Calculated properties

orthorhombic KMnFeSe3 [C222_1, orthorhombic] by r2SCAN → magnetic moment 0.00 Bohr magnetons per atom
tetragonal Al2Zr2O5S2 [I4/mmm, tetragonal] by PBE → magnetic moment 0.00 Bohr magnetons per atom